Simulation summary

crystal; case; functional; remark; In 1s XPS binding energy shift (initial-state approximation) referenced to the mean of all In sites in the defect-free film [eV]; initial-state contribution to the In 1s binding energy shift, referenced to the same atom with no defect present [eV]
amorphous InGaZnO4 of low density (4.75 g/cm³); "In atom (neighbours O at 2.11, 2.14, 2.32, 2.43 and 2.56 Å; H at 1.79 Å; nearest metal Ga at 3.01 Å; 1.79 Å from the defect) at interstitial H (charge -1; as H on metal; nearest metals In at 1.8 Å, Ga at 2.8 Å, In at 3.1 Å, In at 3.1 Å and Zn at 3.2 Å)"; r2SCAN; "not checked against measurements; a learned potential made the glass; usually not the lowest form at this charge; without the cell's charged background, about 0.2 eV higher per unit of positive charge; with the core hole its sign may differ"; 0.11; -0.34